Within r2SCAN, a nanosheet of HRhS$_{2}$ is found to have a valence band maximum below the vacuum level of 5.7 eV.
The (001) surface of KLiO (space group Cmce) (12.8 Å film) was studied in r2SCAN+D4, where its valence band maximum below the vacuum level equals 4.3 eV.